Simulation summary

Compound; System; Theory; Remark; Initial-state O 1s binding energy relative to the average for oxygen in the defect-free film [eV]; Initial-state O 1s core-level binding energy shift relative to the same atom in the defect-free structure [eV]
a-InGaZnO4 obtained at a quenching rate of 270 K ps⁻¹; "O atom (bonded to 2 In, 1 Ga and 2 Zn; to 2 In, 1 Ga and 1 Zn without the defect; 3.22 Å from the defect) at interstitial H (charge -1; as H on metal; nearest metals Zn at 1.6 Å, Zn at 1.8 Å, In at 2.7 Å, Zn at 3.2 Å and Zn at 3.6 Å)"; DFT-r2SCAN; "not checked against measurements; a learned potential made the glass; the structure isn't a minimum in HSE06; usually not the lowest form at this charge; without the cell's charged background, about 0.2 eV higher per unit of positive charge; with the core hole its sign may differ"; 0.45; -0.03